Calculated properties

1. an extra H atom in amorphous Ru50Ta50, in one cell, at the most stable site, with nearby atoms Ta 1.95, Ta 1.97, Ta 1.98, Ta 2.08 Å away: r2SCAN meta-GGA (remark: a learned potential made the glass) wavenumber of the lowest of three localised hydrogen modes in a rigid host 1143 1/cm, partial-Hessian vibrational frequency (only the H atom displaced, middle of three modes) 1221 1/cm, highest of the three normal-mode frequencies of hydrogen in a rigid host 1253 1/cm
2. TS for inward diffusion of H at Rh(100), 1.7 H atoms/nm², between its most stable site up to 2.15 Å deep and that 2.15 to 4.3 Å deep: rev-vdW-DF2 lower frequency of the two H modes orthogonal to the reaction coordinate in a rigid host 1537 1/cm, higher of the two H vibrational frequencies perpendicular to the path (host atoms fixed) 1610 1/cm